DFT results

- orthorhombic YMgInTe3 in No. 63: r²SCAN+rVV10 electron mass (along b) 0.43 m_e, electron mass (along a) 0.45 m_e, electron mass (along c) 2.6 m_e
- Cs2CdCrS4 in Fddd: r²SCAN+rVV10 electron mass (along b) 1.5 m_e, electron mass (along a) 5.3 m_e, electron mass (along c) 19 m_e
- monoclinic Rb3ScCr2S6 in No. 12: r2SCAN electron mass (at 16° from a) 1.6 m_e, electron mass (along b) 2.5 m_e, electron mass (at 16° from the normal to the ab plane) 4.3 m_e
- orthorhombic C8H14I2N2 in No. 64: r²SCAN+rVV10 electron mass (along c) 11 m_e, electron mass (along b) 14 m_e
- CsRb2K2P4 in C2/m: r²SCAN+rVV10 electron mass (at 3° from c) 0.37 m_e, electron mass (along b) 2.8 m_e, electron mass (at 3° from the normal to the bc plane) 3.2 m_e
- rhombohedral BaHfS3 in No. 167: r2SCAN electron mass (in the ab plane) 0.41 m_e, electron mass (along c) 0.35 m_e
- C6H12O4·H2O in C2: r²SCAN+rVV10 electron mass (at 20° from the normal to the bc plane) 1.3 m_e, electron mass (along b) 4.5 m_e, electron mass (at 20° from c) 6.5 m_e
- monoclinic ordered Na1.5Li0.5PbO3 in No. 12: r2SCAN electron mass (along a) 0.34 m_e, electron mass (along b) 0.34 m_e, electron mass (normal to the ab plane) 0.41 m_e
- cotunnite-type MgH2: r2SCAN electron mass (along b) 0.33 m_e, electron mass (along c) 0.56 m_e, electron mass (along a) 0.75 m_e
- CaCe2Br6 in C2/m: r²SCAN+rVV10 electron mass (along b) 13 m_e, electron mass (at 25° from [101]) 33 m_e
- monoclinic C4H9ClN2 in No. 15: r²SCAN+rVV10 electron mass (at 6° from the normal to the bc plane) 3.5 m_e, electron mass (at 6° from c) 8.0 m_e, electron mass (along b) 14 m_e
- monoclinic Tl2PbPaBr8 in No. 10: r²SCAN+rVV10 electron mass (at 5° from [10−1]) 10 m_e, electron mass (along b) 17 m_e, electron mass (at 14° from [101]) 31 m_e
- tetragonal Rb2PbI2Br2 in No. 139: r²SCAN+rVV10 electron mass (in the ab plane) 0.22 m_e, electron mass (along c) 3.6 m_e
- NaYb(CO3)F2 in Pnma: r2SCAN electron mass (along a) 13 m_e
- monoclinic TlNpVO6 in No. 5: r2SCAN electron mass (along a) 3.8 m_e, electron mass (along b) 4.4 m_e
- monoclinic CuSbF5 in No. 15: r²SCAN+rVV10 electron mass (at 11° from c) 8.8 m_e, electron mass (at 11° from the normal to the bc plane) 20 m_e, electron mass (along b) 40 m_e
- monoclinic Rb4PaF10 in No. 12: r2SCAN electron mass (along b) 4.2 m_e
- orthorhombic CuMgCoO4 in No. 74: r²SCAN+U electron mass (along b) 1.1 m_e, electron mass (along a) 1.3 m_e, electron mass (along c) 9.3 m_e
- SrIBr in C2/m: r²SCAN+rVV10 electron mass (along b) 0.57 m_e, electron mass (at 2° from c) 0.64 m_e, electron mass (at 2° from the normal to the bc plane) 1.3 m_e
- tetragonal AgBiF4 in No. 109: r2SCAN electron mass (in the ab plane) 5.5 m_e, electron mass (along c) 1.1 m_e
- orthorhombic ordered K0.5Li0.5NH2 in No. 62: r²SCAN+rVV10 electron mass (along b) 0.48 m_e, electron mass (along c) 0.52 m_e, electron mass (along a) 0.56 m_e
- orthorhombic BaNdSn2S6 in No. 26: r2SCAN electron mass (along a) 0.24 m_e, electron mass (along c) 0.38 m_e, electron mass (along b) 0.38 m_e
- monoclinic Cs3Rb3ZnCoO5 in No. 8: r²SCAN+U electron mass (along b) 0.39 m_e, electron mass (at 13° from [101]) 0.40 m_e, electron mass (at 10° from [10−1]) 0.50 m_e
- Li3P7 in P212121: r2SCAN electron mass (along b) 1.3 m_e, electron mass (along a) 1.5 m_e, electron mass (along c) 1.9 m_e